Calculated properties

HISS+SOC run on SnPb3S3Se (Pmmm) (remark: doubtful: the cell and its end members may not have kept one structure) finished: ΔE_mix vs. Pmmm Pb4S3Se and Pmmm Sn4S3Se = 2.803 meV/atom
HSE06 run on tetragonal silver cadmium iodide (I-42m) finished: lowest zone-center optical phonon frequency (negative if imaginary) = 29.90 cm⁻¹
r2SCAN run on InAl4SbAs4 (Imm2), (001) plane strained biaxially by +1.5% (remark: without LO-TO splitting) finished: ω_max(Γ) = 363 cm⁻¹
PBEsol run on Na4Br3F (Pm-3m) finished: K_0 = 23 GPa
r2SCAN run on AuZn (P4/nmm), on the lattice of AuAl finished: DOS within ~0.4 eV of E_F = 0.322 states/eV per atom
AM05 run on sodium lutetium sulfide (R-3m), (0001) plane strained biaxially by +3%, remaining dimensions unchanged finished: calculated energy gap = 2.4 eV
optB88-vdW run on RbKCaSnO4 (P2/m) (remark: doubtful) finished: harmonic mean of the directional hole effective masses = 1.346 m_0
r2SCAN run on VCr7 (Pm-3) finished: formation energy from the elements = 0.3 eV per atom